Computed values

Compound & Space group & Case & Theory & Result \\
\hline
NiSi3Sr & No. 107 & - & r2SCAN with the coupling to phonons & γ (r2SCAN, with SOC correction if any) 5.36 mJ/(mol K²) \\
CuAl5 & P4/mmm & - & r2SCAN with the coupling to phonons & γ (r2SCAN, with SOC correction if any) 6.93 mJ/(mol K²) \\
rock-salt lanthanum monoxide & No. 225 & - & r2SCAN with the coupling to phonons & γ (r2SCAN, with SOC correction if any) 5.20 mJ/(mol K²) \\
Al4C5Ta2 & No. 166 & - & Eliashberg theory (on r2SCAN's linear response, with PBEsol's spin-orbit correction) & γ (r2SCAN, with SOC correction if any) 6.84 mJ/(mol K²); r2SCAN superconducting critical temperature from the anisotropic Eliashberg equations with any spin–orbit coupling (SOC) correction applied 8.4 K; electron-phonon mass enhancement parameter λ 0.96; superconducting critical temperature Tc from the isotropic Eliashberg equations 8.2 K; relative spread of the superconducting gap over the Fermi surface (r2SCAN, with any SOC correction) 23 %; clean-limit London penetration depth (r2SCAN, with any spin-orbit correction) 92 nm \\
Co7Si6Ti4 & No. 229 & - & r2SCAN with the coupling to phonons & γ (r2SCAN, with SOC correction if any) 32.62 mJ/(mol K²) \\
LaPRh3 & No. 99 & spin-orbit: if heavy & r2SCAN with the coupling to phonons & γ (r2SCAN, with SOC correction if any) 9.13 mJ/(mol K²) \\
N5Y4Zr & No. 12 & spin-orbit: if heavy & r2SCAN with the coupling to phonons & γ (r2SCAN, with SOC correction if any) 4.32 mJ/(mol K²) \\
Ga2Hf5N3 & No. 166 & - & Eliashberg theory (on r2SCAN's linear response, with PBEsol's spin-orbit correction) & γ (r2SCAN, with SOC correction if any) 10.11 mJ/(mol K²); r2SCAN superconducting critical temperature from the anisotropic Eliashberg equations with any spin–orbit coupling (SOC) correction applied 0.6 K; electron-phonon mass enhancement parameter λ 0.43; r2SCAN-based isotropic Migdal–Eliashberg critical temperature corrected for spin-orbit interaction where applicable 0.6 K; clean-limit London penetration depth (r2SCAN, with any spin-orbit correction) 73 nm; clean-limit coherence length (r2SCAN, with any SOC correction) 747 nm \\
OTi3Zn & No. 63 & - & r2SCAN with the coupling to phonons & γ (r2SCAN, with SOC correction if any) 9.93 mJ/(mol K²) \\
Al2Ge3La2 & No. 166 & spin-orbit: if heavy & r2SCAN with the coupling to phonons & γ (r2SCAN, with SOC correction if any) 4.47 mJ/(mol K²) \\
Sc5O7 & C2/m & spin-orbit: if heavy & r2SCAN with the coupling to phonons & γ (r2SCAN, with SOC correction if any) 5.05 mJ/(mol K²) \\
Cu8In & No. 139 & - & r2SCAN with the coupling to phonons & γ (r2SCAN, with SOC correction if any) 7.21 mJ/(mol K²) \\